Crystal	System	Theory	Remark	Bond angle θ(O-H-Ti) [°]	H...O separation to the closest acceptor toward which the O-H bond is directed [angstrom]	O···O distance to the nearest acceptor that the O–H bond points toward [angstrom]	O-H···O angle to the nearest acceptor that the O-H bond points toward [°]
rutile (titanium dioxide)	(H_{i}–Al_{Ti}) defect complex, charge 0, C1 symmetry, atom: the defect's H, with 1 O and 1 Ti as neighbours	DFT-r2SCAN	the perfect host has unstable modes in r2SCAN	65	2.14	3.11	172